DFT results

r2SCAN+D3(BJ)-ATM predicts that a neutral N monovacancy (next to 3 In and 3 Sc) in YSc3In2N6 (P-3m1, trigonal) (36-atom supercell) has a calculated largest energy gap near the Fermi level of 0.837 eV and a calculated occupied-unoccupied gap of 0.000 eV.
SOGGA gives a neutral Ir-on-W antisite (site 3 of 5) in W5MoIr5Cu (Pm) (24-atom cell) an average DOS within approximately ±0.4 eV of the Fermi level of 0.618 states/eV per atom.
HSE06 gives Hf substituting for Mo (site 3 of 5) in TaWMo14 (P4/mmm) (1 in 28) an energy of substitution of -0.25 eV.
r2SCAN predicts that Mg5Au3 (I4/mcm, tetragonal) has an average volume per atom of 18.7 Å³ per atom.
HSE12 gives the (11-20) surface of SrZnBiH (P3m1) (11.2 Å film) a calculated direct gap Eg,dir of 1.938 eV.
PBEsol gives a neutral Pd-on-Sn antisite in LaPdSn (P31m) (27-atom cell, from the pure elements) an energy of formation of 0.93 eV.
r2SCAN predicts that a Ti atom occupying a Sb lattice site in RhSbO4 (P21/c, monoclinic) (dopant: Ti, 25%) has a maximum local spin moment of 0.194 Bohr magnetons.
DD-r2SCANH gives a neutral Ga-on-Al antisite defect (site 1 of 2) in GaAlSb2 (C222, orthorhombic) (24-atom supercell) a calculated largest energy gap near the Fermi level of 1.091 eV and a calculated occupied-unoccupied gap of 1.091 eV.
PBEsol gives HfZrV4 (F-43m, cubic) a lattice parameter along the a axis of 7.236 angstrom.
r2SCAN+D3(BJ) gives Ga3Al3B2P8 (R3m, rhombohedral) a formation energy from the elements of -0.40 eV/atom.
HSE12s gives a (010)-oriented surface of Y6PtZn5 (Cmmm, orthorhombic) (22.3 Å thin film) (remark: doubtful: it includes the strain energy of another functional's geometry) a surface energy of 1.17 J m-2.
MS1 predicts that the neutral Cu interstitial in TiSn3S4Se4 (C2, monoclinic) (24-atom cell, chemical potentials of the pure elements) (remark: doubtful: it includes the strain energy of another functional's geometry) has an energy of formation of -0.32 eV.
MACE-MPA-0 (machine-learned potential) gives SrPdAl3 (I4mm, tetragonal) an average volume per atom of 21.1 Å³ per atom.
rVV10 gives a free-standing 2D crystal of Mo2S2SeTe (C2/m, monoclinic) (2-layer-thick film) an ionization energy of 5.60 eV.
LDA predicts that a neutral B interstitial in Zr (Fm-3m) (27-atom cell) has an average DOS within approximately ±0.4 eV of the Fermi level of 1.394 states/eV per atom.
r2SCAN gives a Na atom occupying a Si lattice site in β1-trinickel silicide (1/8 substitution) (remark: doubtful) a total spin moment per cell of 3.861 Bohr magnetons.
HSE06 gives the (110) surface of In2GaAlS6 (C2/c) (8.3 Å film) a calculated direct gap Eg,dir of 2.830 eV.
HSE06 predicts that BaCu4As2 (R-3m) has an average DOS within approximately ±0.4 eV of the Fermi level of 0.125 states/eV per atom.
PBEsol predicts that Si substituting for C (site 6 of 7) in Ta4Nb2VC7 (R3m) (4.76% Si) has an average DOS within approximately ±0.4 eV of the Fermi level of 0.370 states/eV per atom.
r2SCAN gives Mo substituting for Co in Co2AlSi2 (P-3m1) (1 in 12) an average DOS within approximately ±0.4 eV of the Fermi level of 0.381 states/eV per atom.
r2SCAN predicts that a neutral Te monovacancy (3-fold site) in Nb2Te3 (P21/m, monoclinic) (30-atom supercell) has a mean outward displacement of first-shell atoms from the defect site of -0.038 angstrom and a max. displacement of host atoms of 0.202 angstrom.
r2SCAN predicts that Al2GaP2As (Imm2, orthorhombic) has a lattice parameter along the a axis of 3.914 angstrom, a unit cell dimension b of 3.915 angstrom and a lattice parameter c of 16.59 angstrom.
r2SCAN gives a Cu atom occupying a Zn lattice site (site 6 of 8) in Zn8S3Te5 (Pm, monoclinic) (1/16 substitution) an energy of substitution of 1.15 eV.
PET-OMAD-S (machine-learned potential) gives Hf3GeCN (P-3m1, trigonal) a formation energy from the elements of -1.22 eV/atom.
HSE06 predicts that a neutral As monovacancy (site 1 of 3) in Ga9NAs8 (P31m, trigonal) (36-atom cell, chemical potentials of the pure elements) (remark: doubtful: it includes the strain energy of another functional's geometry) has an energy of formation of 3.39 eV.
LDA gives the (11-20) surface of IrPd5 (P-6m2) (8.2 Å film) an average DOS within approximately ±0.2 eV of the Fermi level of 1.963 states/eV per atom.
r2SCAN0 predicts that CuAu-ordered copper aluminum sulfide has a calculated largest energy gap near the Fermi level of 3.797 eV and a calculated occupied-unoccupied gap of 3.797 eV. Measurements on CuAlS2 (I-42d) find a band gap of 3.45 eV.
optPBE-vdW predicts that spinel Mg2VO4 has an average DOS within approximately ±0.4 eV of the Fermi level of 0.370 states/eV per atom, a spin polarization near EF of 99.91 % and a maximum local spin moment of 0.954 Bohr magnetons.
r2SCAN predicts that Lu2V3O8 (C2/m, monoclinic) has a net spin moment of 0.38 μB per atom.
r2SCAN predicts that a (100)-oriented surface of Hf6CN5 (C2/m, monoclinic) (6.8 Å thin film) (remark: doubtful) has a workfunction of 2.02 eV.
HSE06 predicts that the (001) surface of Cr4SnS8 (F-43m) (10.0 Å film) has an electron affinity of 5.33 eV.
r2SCAN+rVV10 predicts that a neutral Zn-on-In antisite defect in Mg5ZnIn2 (C2/m, monoclinic) (32-atom cell, chemical potentials of the pure elements) has an energy of formation of 0.27 eV.